First-principles data

Formula	Symmetry	Case	Method	Remark	Excess energy over the bulk crystal (0 K) [eV/atom]	Excess energy per nominal surface area (0 K) [J/m²]
Ir	Fm-3m	free-standing 1.09 nm thick (110) film, 8 atomic layers	DFT (r2SCAN)	not checked against measurements; magnetic here, unlike the bulk, perhaps spuriously	0.504	3.08
gold	#225	free-standing (111) slab, 2.38 nm thick,, 10 monolayers	RPBE on rescaled r2SCAN geometries	not checked against measurements	0.049	0.51